Within r²SCAN, Ca4 Hf4 O11 [No. 6] is found to have a magnetic moment per atom of 0.00 μB per atom.
B33 ZrAl was studied in r²SCAN, where its magnetic moment per atom equals 0.00 μB per atom.
Within r2SCANh, beta-Ga2Se3 [Cc] is found to have a magnetic moment per atom of 0.00 μB per atom.
Mg4 S1 Se2 Te1 [No. 115] was studied in r2SCAN+rVV10, where its magnetic moment per atom equals 0.00 μB per atom.
Bi2 Ga2 Sc5 [No. 64] was studied in r2SCAN+rVV10 (remark: the magnetic order is undecided), where its magnetic moment per atom equals 0.10 μB per atom.
Within GGA-PBEsol, Ac1 Mg1 Pb1 [No. 139] is found to have a magnetic moment per atom of 0.00 μB per atom.
Ho2CdS4 spinel was studied in r2SCAN+rVV10 (remark: 4f moments left out), where its magnetic moment per atom equals 0.00 μB per atom.
H2 I2 Th1 [No. 166] was studied in r2SCAN+D4, where its magnetic moment per atom equals 0.00 μB per atom.
Nb2 O17 Zr6 [No. 5] was studied in r2SCANh, where its magnetic moment per atom equals 0.00 μB per atom.
Cd8TeSe7 [F-43m] was studied in HSE, where its magnetic moment per atom equals 0.00 μB per atom.
C1 Hf1 N1 Ti1 [No. 160] was studied in r²SCAN, where its magnetic moment per atom equals 0.00 μB per atom.
ZnCN2 [I-4m2] was studied in r2SCAN+rVV10, where its magnetic moment per atom equals 0.00 μB per atom.
Within r2SCAN+rVV10, Ca2Co4Ge3P [P4mm] (remark: the magnetic order is undecided) is found to have a magnetic moment per atom of 0.09 μB per atom.
B1 Ba3 O3 Sb1 [No. 194] was studied in r2SCAN+rVV10, where its magnetic moment per atom equals 0.00 μB per atom.
Ga1 Nb1 O6 Sr2 [No. 87] was studied in r2SCAN+U, where its magnetic moment per atom equals 0.00 μB per atom.
Within HSE, Ag2 Mo3 O12 Zn2 [No. 1] is found to have a magnetic moment per atom of 0.00 μB per atom.
Within vdW-DF-cx, Zn1 Zr2 [No. 139] is found to have a magnetic moment per atom of 0.00 μB per atom.
Within r2SCAN+rVV10, Ge1 Ti2 [No. 189] is found to have a magnetic moment per atom of 0.00 μB per atom.
Within r²SCAN, Al1 C1 Ta3 [No. 221] (remark: the magnetic order is undecided) is found to have a magnetic moment per atom of 0.23 μB per atom.
Within r²SCAN, Ac1 Na1 S2 [No. 141] is found to have a magnetic moment per atom of 0.00 μB per atom.
Within r²SCAN, alpha-Sm (remark: 4f moments left out) is found to have a magnetic moment per atom of 0.00 μB per atom.
Within GGA-PBEsol, Co1 Cu1 Sc2 Sn2 [No. 26] is found to have a magnetic moment per atom of 0.00 μB per atom.
F1 Nb1 O4 Zr1 [No. 9] was studied in r²SCAN, where its magnetic moment per atom equals 0.00 μB per atom.
Within r²SCAN, Sc2Ir3Al [Cmmm] is found to have a magnetic moment per atom of 0.00 μB per atom.
Within vdW-DF-cx, Ge1 Se2 Sn1 [No. 26] is found to have a magnetic moment per atom of 0.00 μB per atom.
Cu2BeSnTe4 [I-4] was studied in r2SCANh, where its magnetic moment per atom equals 0.00 μB per atom.
Within optB86b-vdW, β-WB [No. 63] is found to have a magnetic moment per atom of 0.00 μB per atom.
Within r²SCAN, GdCrB4 [Pbam] (remark: the magnetic order is undecided) is found to have a magnetic moment per atom of 0.00 μB per atom.
wurtzite GaSb [No. 186] was studied in HSEsol, where its magnetic moment per atom equals 0.00 μB per atom.
Within r²SCAN, Mn1 Si1 Tb1 [No. 62] (remark: 4f moments left out) is found to have a magnetic moment per atom of 0.00 μB per atom.
Al1 Ca1 Pt1 [No. 62] was studied in r²SCAN, where its magnetic moment per atom equals 0.00 μB per atom.
Au3 Bi1 Sr2 [No. 11] was studied in r2SCAN+rVV10, where its magnetic moment per atom equals 0.00 μB per atom.